Simulation summary

- AuSn2 (Pbca), Sb substituting for Sn (site 1 of 2), 1 in 16: vdW-DF-cx (remark: doubtful: it includes the strain energy of another functional's geometry) substitution energy 0.16 eV
- ZnSnP2 (P-4m2), Si at the P position (Si_{P}), substituted fraction x = 1/16: DFT-PBEsol (remark: doubtful: it includes the strain energy of another functional's geometry) substitution energy 1.39 eV
- NbP (I41md), Se substituting for P, under -2% of biaxial strain in the (001) plane, 1 in 18: DFT-PBEsol (remark: doubtful: it includes the strain energy of another functional's geometry) substitution energy 0.69 eV
- Si3GeSn2 (Imm2), P at the Si position (P_{Si}) (next to 4 Sn), substituted fraction x = 1/15: RPBE (remark: doubtful: it includes the strain energy of another functional's geometry) substitution energy 0.01 eV
- Si6CGe5 (Pmm2), In substituting for Si (site 2 of 4), 1 in 12: rSCAN (remark: doubtful: it includes the strain energy of another functional's geometry) substitution energy -0.36 eV
- BAlSb2 (R3m), Zn substituting for B, 1 in 7: PBE+D3(BJ) (remark: doubtful: it includes the strain energy of another functional's geometry) substitution energy -1.69 eV
- Zr3Ge3N8 (R3), O at the N position (O_{N}) (next to 3 Ge), substituted fraction x = 1/16: DFT-PBE substitution energy -1.57 eV
- HfZrTiN3 (P3m1), C at the N position (C_{N}) (next to 3 Hf and 3 Zr), substituted fraction x = 1/12: DFT-PBEsol substitution energy 1.83 eV
- YSc2InN4 (I4/mmm), C at the N position (C_{N}) (next to 1 In, 4 Sc and 1 Y), substituted fraction x = 1/16: SevenNet-0 (machine-learned potential) substitution energy 2.56 eV
- rock-salt HfC (Fm-3m), Zr at the Hf position (Zr_{Hf}), substituted fraction x = 1/16: DFT (r2SCAN) (remark: doubtful: it includes the strain energy of another functional's geometry) substitution energy 0.25 eV
- MgMn4O6 (P-1), Fe at the Mn position (Fe_{Mn}) (site 1 of 2), substituted fraction x = 1/12: DFT-PBEsol substitution energy 0.84 eV
- MoAl5 (P-1), Zn at the Al position (Zn_{Al}) (next to 9 Al and 3 Mo), substituted fraction x = 1/30: DFT-PBE substitution energy 0.18 eV
- MnB2 (P6/mmm), Fe substituting for Mn, 1 in 8: DFT-PBE (remark: not the ground state) substitution energy 0.70 eV
- MgSb2O6 (P42/mnm), F substituting for O (site 1 of 2), 1 in 24: DFT-PBEsol substitution energy -0.03 eV
- Sn2SSe (R-3m), Sb at the Se position (Sb_{Se}), substituted fraction x = 1/7: SevenNet-0 (machine-learned potential) substitution energy 0.90 eV
- InGaSe2 (Pm), Mg at the Ga position (Mg_{Ga}) (site 3 of 4), substituted fraction x = 1/8: PET-MAD-S 1.6+D3(BJ) (machine-learned potential) substitution energy -0.50 eV
- monoclinic HfO2 (P21/c), Bi substituting for Hf, 1 in 8: DFT-PBEsol (remark: doubtful: it includes the strain energy of another functional's geometry) substitution energy 9.12 eV
- Sn4As3 (R-3m), Sb at the As position (Sb_{As}) (site 1 of 2), substituted fraction x = 1/12: PET-MAD-S 1.6 (machine-learned potential) substitution energy 0.26 eV
- TiMo2ReS8 (Pmm2), N at the S position (N_{S}) (next to 2 Mo and 1 Ti), substituted fraction x = 1/16: optB88-vdW (remark: doubtful: it includes the strain energy of another functional's geometry) substitution energy 1.44 eV
- Mg3F2Br4 (I4/mmm), I at the Br position (I_{Br}), substituted fraction x = 1/16: DFT-PBEsol substitution energy 0.70 eV
- Hf2ZrTi2N5 (C2/m), Mo substituting for Ti, 1 in 6: DFT (r2SCAN) substitution energy 2.83 eV
- hexagonal La2O3 (P-3m1), F substituting for O (4-fold site), 1 in 18: PBE+D3(BJ) (remark: doubtful: it includes the strain energy of another functional's geometry) substitution energy 1.03 eV
- InAl3N4 (P3m1), Ti at the In position (Ti_{In}), substituted fraction x = 1/4: PW91 substitution energy -2.94 eV
- InGaSeTe (P3m1), N at the Se position (N_{Se}) (next to 3 In), substituted fraction x = 1/8: PBE+D3(BJ) substitution energy 2.59 eV